one-shot HSE06 on r²SCAN+rVV10 orbitals and geometries predicts that a free-standing (101) film of 4 cation layers cut from polar orthorhombic (Pca21) Hf0.5Zr0.5O2 (polar axis c, Hf and Zr in alternate planes, with 3 H2O taken up on each face and 1 × (H⁺ taken off on the positive face and H⁺ added on the negative face) per 37 Å² cell) (remark: this method missed its lab check; sensitive to the arrangement of H; the k-mesh can miss a band edge) has a bulk-referenced ionization potential of the positively polarized surface of 7.55 eV and an IE from the bulk valence band edge (P⁻ face) of 6.42 eV.

one-shot HSE06 on r²SCAN+rVV10 orbitals and geometries predicts that a vacuum-separated ZrO2 (100) slab containing 8 cation planes and constructed from the tetragonal structure (space group P42/nmc) (hkl relative to a 3.6 Å × 3.6 Å × 5.2 Å cell, unpassivated) (remark: not checked against measurements; the film left that phase as it relaxed, and what it became depends on the search; the k-mesh can miss a band edge) has an ionisation potential averaged over the two faces of 6.75 eV, an electron affinity E_vac − E_C (avg. of both sides) of 1.55 eV and a theoretical bandgap energy (counting any surface states) of 5.20 eV.

one-shot HSE06 on r²SCAN+rVV10 orbitals and geometries gives a freestanding HfO2 membrane with (110) faces and 8 cation layers, derived from the polar oIII polymorph (Pca2_1) (polar axis [001], H2O-covered surfaces (3 H2O/36 Å² each)) (remark: this method missed its lab check; sensitive to the arrangement of H; the k-mesh can miss a band edge) an E_vac − E_VBM(bulk) averaged over both surfaces of 6.56 eV.